compound, space group, case, functional, theoretical E_g^dir [eV]
InAlPAs, "R3m, no. 160", under biaxial strain of -1.5% in the (0001) plane, GW (G₀W₀@PBE), 1.510